Calculated properties

1. RbIn3S5 (P2/m), (101) surface, ending in half a plane of Rb over Rb and S: r2SCAN+rVV10 isotropic part of the surface stress tensor (positive for tension) 0.1 N/m
2. V4SiSe4S4 (F-43m, cubic), (100) face, terminated by 2 Se over 2 S: DFT-r2SCAN isotropic part of the surface stress tensor (positive for tension) 1.1 N/m
3. manganese cobalt boride MnCoB3 (Cmcm, orthorhombic), (010) face, terminated by Co over B: DFT-r2SCAN isotropic part of the surface stress tensor (positive for tension) 3.7 N/m
4. Zr3Zn intermetallic (Pm-3n, cubic), (211) face, terminated by Zr over ZrZn: DFT-r2SCAN isotropic part of the surface stress tensor (positive for tension) 1.8 N/m
5. AgIn2AsS2 (I-4m2, tetragonal), (116) face, terminated by AgIn2AsS2 over AgIn2AsS2: r2SCAN+rVV10 isotropic part of the surface stress tensor (positive for tension) 0.4 N/m
6. dysprosium manganese boride DyMnB4 (Pbam, orthorhombic), (110) face, terminated by DyB over B: DFT-r2SCAN isotropic part of the surface stress tensor (positive for tension) 2.2 N/m
7. strontium zinc nitride SrZn2N2 (P-3m1, trigonal), (10-11) face, terminated by Zn over N: DFT-r2SCAN isotropic part of the surface stress tensor (positive for tension) 1.8 N/m
8. barium platinum phosphide BaPtP (P213, cubic), (100) face, terminated by P over BaPt: DFT-r2SCAN isotropic part of the surface stress tensor (positive for tension) 0.6 N/m